Rb2Ba2OTe2 (I4/mmm, #139); r2SCAN meta-GGA; volume: 38.1 Å³ per atom
Cu2Pd3Te4 (P-3m1); r²SCAN+rVV10; volume: 20.6 Å³ per atom
MnAl8B18 (R-3m, #166); r2SCAN meta-GGA; volume: 8.4 Å³ per atom
AgHf2O3(BO3) (P-1, #2); HSE06 hybrid DFT; volume: 11.5 Å³ per atom
Sc2CS (R-3m, #166); r2SCAN meta-GGA; volume: 15.2 Å³ per atom
Hf5NbC6 (C2/m, #12); r2SCAN meta-GGA; volume: 12.2 Å³ per atom
BaZrWN4 (Pna2_1, #33); r2SCAN meta-GGA; volume: 18.3 Å³ per atom
Ir3BSb (P-1, #2); r²SCAN+rVV10; volume: 15.6 Å³ per atom
Sc2Ir5AlB2 (Cmmm); r2SCAN meta-GGA; volume: 13.6 Å³ per atom
Sr2LaSi (P2_1/c, #14); r2SCAN meta-GGA; volume: 40.5 Å³ per atom
Ba3In2P4 (C2/c, #15); HSEsol; volume: 29.3 Å³ per atom
InCrO3 (R3c); r2SCAN meta-GGA; volume: 11.0 Å³ per atom
Ca3SeF4 (R-3m, #166); r2SCAN meta-GGA; volume: 16.5 Å³ per atom
Ba3BiSnO4 (P1, #1); r2SCAN meta-GGA; volume: 25.3 Å³ per atom
CsFeMoO5 (Pnma, #62); r2SCAN meta-GGA; volume: 21.1 Å³ per atom
TiGeO4 (P2_1/c, #14); r2SCAN meta-GGA; volume: 9.9 Å³ per atom
AgScIr2O6 (C2/m, #12); r2SCAN meta-GGA; volume: 11.8 Å³ per atom
Fe6BeGa (I41/amd); DFT (PBEsol); volume: 10.7 Å³ per atom
LaCoC (P4/mmm, #123); r2SCAN meta-GGA; volume: 17.9 Å³ per atom
LaMnFeCrN4 (P3_1, #144), without spin polarization; r2SCAN meta-GGA; volume: 11.5 Å³ per atom
Zn3MnVN4 (P2, #3); r2SCAN meta-GGA; volume: 11.4 Å³ per atom
Nd2NI3 (P-1, #2); vdW-DF-cx; volume: 32.6 Å³ per atom
Ba3TiN3 (P6_3/m, #176); r2SCAN meta-GGA; volume: 28.3 Å³ per atom
Dy2MoO5 (P4/m); r2SCAN meta-GGA; volume: 13.1 Å³ per atom